According to r2SCAN+rVV10, the Nb(110) [Im-3m]/BaSrTi₂O₆(100) [I4mm] [perovskite (110)] interface (remark: this method failed a lab check: work of separation) has an ideal work of separation (W_sep) of 2.14 J/m2.